First-principles data

MgLiN (F-43m, cubic) | LAK | ΔH_f: -0.76 eV/atom
YPbPS (P4/mmm, tetragonal) | r2SCAN+rVV10 | volume per atom: 24.3 Å³/atom
GeSi7 (Cm) | GFN1-xTB (tight binding) | volume per atom: 22.3 Å³/atom
Ga3Al3P4As2 (Pmm2, orthorhombic), -1% uniaxial strain along [010] | PBEsol | volume per atom: 21.2 Å³/atom